Simulation summary

glassy Sb<sub>59</sub>Se<sub>31</sub>Te<sub>10</sub> was studied in r2SCAN+rVV10 (remark: a learned potential made the glass), where its mass per unit volume equals 5.725 g/cm^3, its elastic modulus equals 24.704 GPa, its mean coordination equals 2.770, its average bond length equals 2.785 Å and its ΔE<sub>f</sub> equals -0.040 eV per atom.
Within r2SCAN+rVV10, glassy In<sub>2</sub>O<sub>3</sub>-Ga<sub>2</sub>O<sub>3</sub>-SiO<sub>2</sub> (molar ratio 83:5.7:11.3) (remark: a learned potential made the glass) is found to have a volumetric mass density of 6.54 g/cm^3.
Within r2SCAN+rVV10, glassy Se<sub>65</sub>Ge<sub>18</sub>Sb<sub>17</sub> (remark: a learned potential made the glass) is found to have a volumetric mass density of 4.61 g/cm^3.
glassy Ga<sub>2</sub>O<sub>3</sub>-SnO<sub>2</sub>-In<sub>2</sub>O<sub>3</sub> (29.5 mol% Ga<sub>2</sub>O<sub>3</sub> and 22 mol% In<sub>2</sub>O<sub>3</sub>, balance SnO<sub>2</sub>) was studied in r2SCAN+rVV10 (remark: a learned potential made the glass), where its volumetric mass density equals 6.23 g/cm^3.